Computed values

We ran transition-state theory on r2SCAN+rVV10 (no better than guessing on published processes) on the initial uptake of MoCl5 after the inhibitor acetic acid (100 Pa; a layer with a one-molecule gap in each cell wherever it stays) on TiN(111) bearing a full monolayer of O on the next N sites, one third of them capped with H, vs. amorphous SiO₂ at 4.1 OH/nm² (precursor pressure at the surface 10 Pa) (remark: this method missed its lab check on sticking probabilities; first steps on ideal surfaces, not a film's selectivity; one patch of a glass that a learned potential made; the slab has a lower form; this approach missed its lab check on selectivity; uptake on oxidised TiN is rough) and found that its log10 of the uptake rate on oxidised TiN over that on SiO2 (250 °C) is 6.4.